{"formula": "Sc3Rh2Pt", "sg": "P4/mmm", "xc": "LAK", "density of states within about 0.4 eV of the Fermi level [states/eV per atom]": 0.439}
{"formula": "InRhLa4", "sg": "C2/c, no. 15", "case": "Al substituting for In, 1 in every 4 substituted", "xc": "r²SCAN", "density of states within about 0.4 eV of the Fermi level [states/eV per atom]": 0.953}
{"formula": "Ni2Sc3Mg", "sg": "P4/mmm, no. 123", "xc": "HSE06", "density of states within about 0.2 eV of the Fermi level [states/eV per atom]": 0.525}
{"formula": "Sc5NO5", "sg": "C2/m, no. 12", "case": "neutral Sc vacancy (site 3 of 3), pure-element reservoirs, 33-atom supercell", "xc": "r²SCAN", "formation energy [eV]": 2.34}
{"formula": "Ni3Pd2Mn2Fe", "sg": "P2/m, no. 10", "xc": "r²SCAN", "remark": "not the ground state", "volume [Å³ per atom]": 13.0}
{"formula": "WNb5C2N4", "sg": "P3m1, no. 156", "case": "B substituting for N (site 4 of 4), 1 in every 16 substituted", "xc": "HSE06", "density of states within about 0.4 eV of the Fermi level [states/eV per atom]": 0.276}
{"formula": "barium nickel trioxide (BaNiO3)", "sg": "P6_3mc, no. 186", "xc": "EV93", "calculated widest gap near the Fermi level [eV]": 1.307, "calculated gap between filled and empty levels [eV]": 1.307}
{"formula": "CrTi3Zr2N6", "sg": "Amm2, no. 38", "case": "neutral Ti vacancy (site 3 of 3), supercell size: 24 atoms", "xc": "HSE06", "density of states within about 0.4 eV of the Fermi level [states/eV per atom]": 0.214, "spin polarisation near the Fermi level [%]": 3.30, "net spin moment of the cell [μB]": 5.038, "largest spin moment on one atom [μB]": 2.560}